* berlinite (AlPO4), +1.5% [11-20] uniaxial strain: LDA electron band mass 0.51 m₀
* Cd3In2GeO8 (Cm): HSE06@PBE calculated energy band gap 1.48 eV
* fcc Ir (Fm-3m): AM05 DOS within ~0.2 eV of E_F 0.908 states/eV per atom, average band velocity magnitude at E_F 7.910 10⁵ m/s, Hill-averaged shear modulus G_H 250.6 GPa, Hill-averaged Young's modulus 620.7 GPa, elastic constant C11 660.1 GPa, elastic constant C12 262.9 GPa [measured: shear modulus = 209 GPa (polycrystal, 298 K), Young's modulus = 510 GPa (298 K, annealed), C11 = 580 GPa (single crystal, 300 K), C12 = 242 GPa (fcc, 298 K)]
* CuGaOS (P3m1): SevenNet-l3i5 (machine-learned potential) minimum optical phonon frequency ω_min at the Γ point (imaginary modes negative) 54.13 cm⁻¹
* PbCdS2 (R-3m): PET-OMAD-S (machine-learned potential) mean atomic volume 22.5 Å³ per atom
* Mn3Sn3GeO8 (P1): PBE+U magnetization M 0.00 Bohr magnetons per atom
* HfZrCN (P4/mmm): MS2 formation energy -1.46 eV per atom
* LuSbN2F2 (P-4m2): PBE+rVV10L mean atomic volume 12.7 Å³ per atom